Simulation summary

crystal; space group; functional; remark; highest Γ-point phonon frequency [cm-1]
marcasite-type RuAs2; Pnnm; DFT (r2SCAN); without LO-TO splitting; 303
SrIn2O4; Fd-3m; DFT (r2SCAN); without LO-TO splitting; 599
SnGeTe2; Pm; r2SCAN+rVV10; without LO-TO splitting; 138
NaU(SO4)2·H2O; No. 154; r2SCAN+U; "has imaginary modes; without LO-TO splitting"; 3778